Calculated properties

orthorhombic rhodium molybdenum tungsten oxide Rh2MoWO10 [Pmm2, No. 25]
functional: AM05
remark: doubtful
net spin moment: 0.1 μ_B/atom

monoclinic Co7Ga3 intermetallic [C2/m, No. 12], (010) surface, d_slab = 4.0 Å
functional: HSE06
remark: doubtful: the cells may be in different spin or electronic states, so their differences needn't come from the stated change
net spin moment: 1.3 μ_B/atom

tetragonal Cd4FeOSe4 [I-4, No. 82]
functional: r2SCAN+rVV10
net spin moment: 0.4 μ_B/atom

tetragonal MnAuZn2 intermetallic [I-4m2, No. 119], (100) surface, d_slab = 8.0 Å
functional: vdW-DF2
net spin moment: 1.0 μ_B/atom